| Formula | Case | Functional | Remark | net number of Nb atoms deposited per unit area per cycle at 100 °C [atoms/nm²] | net number of Si atoms deposited per unit area per cycle at 100 °C [atoms/nm²] | net number of Nb atoms deposited per unit area per cycle at 400 °C [atoms/nm²] | net number of Si atoms deposited per unit area per cycle at 400 °C [atoms/nm²] |
|---|---|---|---|---|---|---|---|
| thermal ALD of NbSi2 on Si-terminated NbSi2(10-12) from Nb(CH3O)5, then SiH4 | doses: 10 Pa for 2 s then 100 Pa for 10 s, with 5 s purges | a mean-field microkinetic model on optB88-vdW//rev-vdW-DF2 (worse than guessing on published processes) | this model missed its lab check; growth from the precursor alone may be false; the model has no sink for the precursor's carbon, so any that stays limits growth; saturation is unsure, as dense layers rebuild the surface; no growth of NbSi2, with solid SiC favoured; that may be false, as this functional puts deposition too far uphill; not yet steady | 0.00 | 0.0052 | 0.11 | 0.22 |